DFT results

compound  case  theory  remark  result
O vacancy with 2 added H atoms near the amorphous HfO2/amorphous In3GaZn2O8 interface  0.1 Å deep in a-HfO2, measured from interface 1  r2SCAN meta-GGA  one site in one model; one charge is only metastable; the passivant doesn't stay bonded at the defect; a nearby site is lower; a lower state of another sort isn't counted; the same calculation in HSE06 missed its lab check  transition level above valence band of amorphous In3GaZn2O8 (+4/+2) 1.38 eV
reaction H2* → 2 H* on Sc/Si-terminated ScSi(010) (axes c < a < b)  -  rev-vdW-DF2  not checked against measurements  reaction energy (each species adsorbed separately) -0.55 eV